Simulation summary

Within r2SCAN, In on the Al site (In_Al) (site 2 of 4) in trigonal Al4Cu5Ni (P3m1, trigonal) (dopant: In, 8.33%) is found to have a density of states N(E) averaged over approximately E_F ± 0.4 eV of 0.430 states/eV per atom, a spin polarization near the Fermi level of -19.57 % and a largest local spin magnetic moment μ_spin of 0.460 μ_B.

A neutral Pb-on-In antisite in a sheet of In2PbF4 (28-atom cell, from the pure elements) was studied in PBEsol, where its formation enthalpy equals 1.4 eV.

Within rev-vdW-DF2, hexagonal BPt2 (P6_3/mmc, hexagonal) is found to have a density of states N(E) averaged over approximately E_F ± 0.4 eV of 0.494 states/eV per atom.

monoclinic Pb19S15Se6Sn2 (Cm, monoclinic) (distant dopant pair) was studied in PBEsol, where its a equals 7.276 Å, its cell length b equals 12.61 Å, its c-axis length equals 24.15 Å and its minimum distance between the two tin atoms equals 7.119 Å.

Within MS0, CaMgLa2 (P4mm) is found to have a density of states N(E) averaged over approximately E_F ± 0.4 eV of 1.139 states/eV per atom.

A neutral vacant Ta site (Va_Ta) in hexagonal TaV2 (P6_3/mmc, hexagonal) (simulation box of 36 atoms) was studied in r2SCAN, where its density of states N(E) averaged over approximately E_F ± 0.4 eV equals 1.068 states/eV per atom.

Ge3Se2S (Amm2) was studied in OFR2, where its density of states N(E) averaged over approximately E_F ± 0.4 eV equals 0.095 states/eV per atom.

Neutral antisite Ti on the Hf sublattice (Ti_Hf) in hexagonal ordered Hf0.5Ti0.5N (P6_3/mmc, hexagonal) (simulation box of 32 atoms) was studied in HSE06, where its density of states N(E) averaged over approximately E_F ± 0.4 eV equals 0.096 states/eV per atom.

The (110) face of CrB-type GeY (Cmcm, orthorhombic) (3.9 Å thick film) was studied in optB88-vdW (remark: doubtful: it includes the strain energy of another functional's geometry), where its surface formation energy equals 1.6 J m⁻².

Within PBEsol, hexagonal HfN2W (P-6, hexagonal) is found to have a formation energy per atom of -1.2 eV atom⁻¹.

Within LDA, a neutral native Zn interstitial (Zn_i) in triclinic Ba3Pt4Zn7 (P-1, triclinic) (simulation box of 28 atoms) is found to have a density of states N(E) averaged over approximately E_F ± 0.4 eV of 0.425 states/eV per atom.

A (0001)-oriented film of Au3Sb2 (ca. 8 Å thick) was studied in PBEsol+SOC (remark: doubtful), where its WF equals 4.6 eV.

A neutral vacant Tl site (Va_Tl) in cubic F3PdTl (Pm-3m, cubic) (40-atom simulation cell, with respect to the elemental phases) was studied in PET-MAD-S 1.6 (machine-learned potential), where its formation enthalpy equals 2.0 eV.

Within r2SCAN, a neutral C interstitial in AgIn4 (I4/mmm) (25-atom cell) is found to have a largest displacement magnitude among host-lattice atoms of 0.197 Å.

Within HSE06, the (010) face of orthorhombic AgNbRb2S4 (Fddd, orthorhombic) (16.9 Å thick film) is found to have an ionization potential (IP) of 5.5 eV.

Within r²SCAN+D3(BJ), tetragonal OSe2SnY (P4/nmm, tetragonal) is found to have an a of 3.864 Å and a c-axis length of 14.90 Å.

Within HSEsol, Hf2Zr4PtAu3Ni2Al6 (Cm) is found to have an average volume per atom of 17 Å^3/atom.

Ru3As2 (P-3m1) was studied in SevenNet-0 (machine-learned potential) (remark: doubtful: it relaxed to a cell whose proportions differ from the given one's by over 8%), where its average volume per atom equals 16 Å^3/atom.

Within PBEsol+D3(BJ), a neutral Sb vacancy in CsRbAgSb (P21/m) (32-atom cell) is found to have a calculated maximum bandgap in the neighbourhood of the Fermi energy of 0.768 eV and a calculated E_LUMO − E_HOMO of 0.000 eV.

Within HISS, the (010) face of orthorhombic RhY6Zn5 (Cmmm, orthorhombic) (22.2 Å thick film) is found to have a density of states N(E) averaged over approximately E_F ± 0.2 eV of 0.555 states/eV per atom.

Within SevenNet-0 (machine-learned potential), hexagonal SSeTlY (P6_3mc, hexagonal) is found to have an elastic stiffness constant C44 of 13.70 GPa, a Poisson's ratio ν_H in the Hill approximation of 0.312, a polycrystalline longitudinal elastic wave velocity v_l of 3.245 km/s, a polycrystalline transverse sound velocity of 1.697 km/s and a θ_D from the mean sound velocity of 185.8 K.

monoclinic CoFeMn3NiPd2 (C2/m, monoclinic) was studied in BEEF-vdW, where its density of states N(E) averaged over approximately E_F ± 0.4 eV equals 0.764 states/eV per atom, its spin polarization near the Fermi level equals -54.35 % and its largest local spin magnetic moment μ_spin equals 3.657 μ_B.

The (11-20) face of rhombohedral AlCoTi2 (R3m, rhombohedral) (8.5 Å thick film) was studied in PBEsol, where its magnetic moment equals 0.1 Bohr magnetons per atom.

tetragonal PoSSr2 (P4/mmm, tetragonal) was studied in PBEsol, where its bulk modulus B_0 equals 39 GPa.

Within r2SCAN, neutral antisite Zn on the Ga sublattice (Zn_Ga) in orthorhombic AuGaTiZn (Pmmm, orthorhombic) (simulation box of 32 atoms) is found to have a density of states N(E) averaged over approximately E_F ± 0.4 eV of 0.588 states/eV per atom.

The (100) face of tetragonal ordered In0.6Ga0.4Sb (I-4m2, tetragonal) (4.5 Å thick film) was studied in r2SCAN, where its ionization potential (IP) equals 4.9 eV.

A nanosheet of orthorhombic I3La (Cmcm, orthorhombic) (2-layer) was studied in LDA, where its ionization potential (IP) equals 6.2 eV.

Within r2SCAN, Ti2AlN (P63/mmc) is found to have a density of states N(E) averaged over approximately E_F ± 0.4 eV of 0.426 states/eV per atom.

monoclinic AgF8La2 (C2/m, monoclinic) was studied in PBEsol, where its θ_D from the mean sound velocity equals 256.2 K.

monoclinic GeTe6Ti (C2/m, monoclinic) was studied in HSE06+D3(BJ) (remark: doubtful: it includes the strain energy of another functional's geometry), where its formation energy per atom equals -0.3 eV atom⁻¹.

Co on the Si site (Co_Si) (next to 1 Ge, 2 Si and 1 Sn) in orthorhombic ordered Si0.5Ge0.375Sn0.125 (Cmm2, orthorhombic) (1/16 substitution) was studied in PBEsol, where its calculated E_LUMO − E_HOMO equals 0.000 eV.

Zn on the W site (Zn_W) in D019 Co3W (P6_3/mmc, hexagonal) (dopant: Zn, 25%) was studied in PBEsol, where its density of states N(E) averaged over approximately E_F ± 0.4 eV equals 1.144 states/eV per atom, its spin polarization near the Fermi level equals -29.80 %, its total magnetization of the cell equals 7.354 μ_B and its largest local spin magnetic moment μ_spin equals 0.934 μ_B.